Computed values

silicon (Si) (Fd-3m, cubic), ordered alloy with Be substituting for 1 of 16 Si atoms, neutral Si15Be cell of symmetry F-43m, in tension along [111], other stresses relaxed by HSE06 on r2SCAN geometries (remark: on a coarse k-mesh that may miss the band edges) → E<sub>g</sub> at the highest stress reached in r2SCAN (highest filled to lowest empty state, 0 if the impurity supplies carriers) 0.00 eV
gallium nitride (GaN) (P6<sub>3</sub>mc, hexagonal), ordered alloy with Cd substituting for 1 of 8 Ga atoms, wurtzite structure, neutral Ga7CdN8 cell of symmetry P3m1, in shear on (10-10) along [-12-10], other stresses relaxed by HSE06 on r2SCAN geometries (remark: on a coarse k-mesh that may miss the band edges) → E<sub>g</sub> at the highest stress reached in r2SCAN (highest filled to lowest empty state, 0 if the impurity supplies carriers) 0.00 eV
aluminum nitride (AlN) (P6<sub>3</sub>mc, hexagonal), brittle cleavage on a (10-10) plane containing an interstitial lithium layer, wurtzite structure, 1.62 Li per nm² or 1 per 4 primitive cells of the plane, neutral cell, cut between atomic planes 1.79 Å apart, with Al and N outermost on both sides by r²SCAN (remark: on a k-mesh that may miss the band edges) → calculated band-gap energy at an unrelaxed cleavage opening of 0.25 Å 0.00 eV, calculated band-gap energy at an unrelaxed cleavage opening of 0.45 Å 0.00 eV, calculated band-gap energy at an unrelaxed cleavage opening of 0.65 Å 0.00 eV, calculated band-gap energy at an unrelaxed cleavage opening of 0.9 Å 0.00 eV, calculated band-gap energy at an unrelaxed cleavage opening of 1.4 Å 0.00 eV, calculated band-gap energy at an unrelaxed cleavage opening of 2.2 Å 0.00 eV
indium phosphide (InP) (F-43m, cubic), in shear on (110) along [1-10], other stresses relaxed by HSE06 on r2SCAN geometries (remark: on a coarse k-mesh that may miss the band edges) → band gap at the r2SCAN maximum stress 0.00 eV
Ga2O3 (C2/m), β-gallia-type structure, axes b < c < a, β = 104°, in tension along [010], other stresses relaxed by HSE06 on r2SCAN geometries (remark: past the first instability in r2SCAN; on a coarse k-mesh that may miss the band edges) → band gap at the r2SCAN maximum stress 3.26 eV
germanium (Ge) (Fd-3m, cubic), in biaxial tension in (111), equal strains in the plane, free along its normal by r²SCAN (remark: on a k-mesh that may miss the band edges) → calculated energy gap E<sub>g</sub> at biaxial strain ε = 22% 0.00 eV, calculated energy gap E<sub>g</sub> at biaxial strain ε = 24% 0.00 eV
GaAs (F-43m), in shear on (111) along [11-2], other stresses relaxed by HSE06 on r2SCAN geometries (remark: on a coarse k-mesh that may miss the band edges) → band gap at the r2SCAN maximum stress 0.00 eV